[DFT (PBE)] α-MnAs [P63/mmc]: lattice constant a = 3.668 Å, lattice constant c = 5.504 Å, density = 6.724 g/cm³, mean distance to the nearest neighbour = 2.526 Å [expt.: a = 3.725, c = 5.713 Å (NiAs type, X-ray diffraction), density 6.18 g/cm³]
[DFT-LDA] TaReS2Se2 [P3m1]: density of states within about 0.2 eV of the Fermi level = 0.737 states/eV per atom
[GFN1-xTB (tight binding)] 2H-SiC [P63mc], +1.5% biaxial strain in the (0001) plane, other dimensions held: energy relative to the unstrained cell = 7.960 meV/atom, mean in-plane stress, positive in tension = 7.280 GPa
[DFT-LDA] rutile WO2, (001)-plane biaxial strain: -3%: density of states within about 0.2 eV of the Fermi level = 0.292 states/eV per atom, energy relative to the unstrained cell = 45.27 meV/atom, mean in-plane stress, positive in tension = -21.78 GPa
[DFT (PBEsol)] Sr3Ge2As4 [P21/c], (001)-plane biaxial strain: -2%: longest distance from Sr to its first shell of neighbours = 3.583 Å, strain normal to the (001) plane = 1.684 %
[PET-MAD-S 1.6 (machine-learned potential)] RuOCl2, sheet, +1% biaxial strain in its plane: energy relative to the unstrained cell = 3.160 meV/atom, mean in-plane stress, positive in tension = 1.538 N/m
[DFT (PBEsol)] ZnSiBr6, sheet: ionization potential = 6.74 eV
[SevenNet-0 (machine-learned potential)] NaCl-type CeO, (111)-plane biaxial strain: -1.5%: energy relative to the unstrained cell = 4.218 meV/atom, mean in-plane stress, positive in tension = -2.866 GPa
[SevenNet-l3i5 (machine-learned potential)] L10 FeNi, (100)-plane biaxial strain: +1.5%: lowest optical phonon at the zone centre (negative if imaginary) = 172.7 cm⁻¹
[DFT (PBE)] GaAlAsBi [Pmm2] (remark: without LO-TO splitting): highest zone-center phonon frequency = 308 cm⁻¹
[revPBE] Ir3Ta [Pm-3m], constrained to the ZrIr3 lattice: bulk modulus = 256 GPa
[MACE-MPA-0+D3(BJ) (machine-learned potential)] Ga3InTeSe3 [P3m1]: shear modulus (Hill average) = 17.79 GPa, Young's modulus (Hill average) = 44.36 GPa, elastic constant C11 = 72.37 GPa, elastic constant C12 = 23.91 GPa, elastic constant C13 = 11.04 GPa, elastic constant C33 = 40.90 GPa
[DFT (PBEsol)] In [Im-3m]: lattice constant a = 3.721 Å, density = 7.401 g/cm³, mean distance to the nearest neighbour = 3.223 Å, shortest distance from In to another atom = 3.223 Å [expt.: In (tetragonal, I4/mmm): density 7.286 g/cm³]
[MACE-MPA-0 (machine-learned potential)] GaPO4 [I-4]: elastic constant C44 = 20.80 GPa, Poisson's ratio (Hill average) = 0.163, longitudinal speed of sound in a polycrystal = 4.254 km/s, transverse speed of sound in a polycrystal = 2.699 km/s, elastic Debye temperature = 350.5 K
[DFT (r2SCAN)] Ta5ZrC6 [P-3m1], uniaxially strained by +2% along [11-20], zero transverse strain: density of states within about 0.4 eV of the Fermi level = 0.290 states/eV per atom, energy relative to the unstrained cell = 8.247 meV/atom, uniaxial stress, positive in tension = 11.25 GPa
[DFT (r2SCAN)] YSc2N3 [Cmcm]: lowest optical phonon at the zone centre (negative if imaginary) = 95.37 cm⁻¹
[hybrid DFT (HSE06)] Cs4I3Br [Im-3m]: calculated smallest direct gap = 4.465 eV
[hybrid DFT (HSE06)] TaFePb2O6 [Fm-3m], spin-polarized, FM: net magnetic moment = 0.50 μB per atom
[MACE-MPA-0 (machine-learned potential)] cubic PbCsF3 [Pm-3m], (001)-plane biaxial strain: -2% (remark: without LO-TO splitting): highest zone-center phonon frequency = 197 cm⁻¹
[DFT (PBEsol)] NiLiO2 [C2/m], (100)-plane biaxial strain: +1.5%: lattice constant b = 2.814 Å, lattice constant c = 5.114 Å, density = 4.801 g/cm³ [expt.: unstrained NiLiO2 (R-3m): density 4.8 g/cm³]
[DFT (PBEsol)] SnHfO4 [P21/m], (010)-plane biaxial strain: +0.5%: longest distance from Hf to its first shell of neighbours = 2.350 Å, strain normal to the (010) plane = -0.387 %
[PET-MAD-S 1.6 (machine-learned potential)] PbLi2GeSe4 [I-4]: lowest optical phonon at the zone centre (negative if imaginary) = 36.32 cm⁻¹
[DFT (PBEsol)] BiK2CPO7 [P21/m], +1.5% uniaxial strain parallel to [100]: energy relative to the unstrained cell = 0.231 meV/atom, uniaxial stress, positive in tension = 0.477 GPa
[DFT (r2SCAN)] TiHfPb2O6 [I4mm], at p = 7.5 GPa: change in volume = -4.864 %